Computed values

Within HSE06, BaAgSeF (P4/nmm) is found to have an average volume per atom of 22.6 Å³ per atom.
Within PBEsol, Au1 Sn3 Sr1 (I4mm) is found to have an average volume per atom of 27.2 Å³ per atom.